## hydroxylated monoclinic ZrO2(-111) surface (4.5 bridging OH/nm²), surface Zr atom (bonded to 6 O, and to N of the adsorbate; 1.6 Å below the adsorbate-free surface's top heavy atom) beside intact adsorbed imidazole, adsorption density 0.75 nm⁻²
r²SCAN on r²SCAN+rVV10 geometries results
Bader charge of Zr (ground state): 2.65 e
Bader charge of Zr (with the core hole, counting its charge): 2.72 e

## Ag [Fm-3m], Zr solute atom at an Ag lattice site, coherent TB on (111),
r²SCAN (VASP) results
Bader charge of Zr (on the site nearest the fault plane): 1.6 e
shortest Zr-Ag distance (on the site nearest the fault plane): 2.925 Å
displacement of Zr off its site (on the site nearest the fault plane): 0.00 Å
Bader charge of Zr (far from the fault): 1.6 e
shortest Zr-Ag distance (far from the fault): 2.923 Å
displacement of Zr off its site (far from the fault): 0.00 Å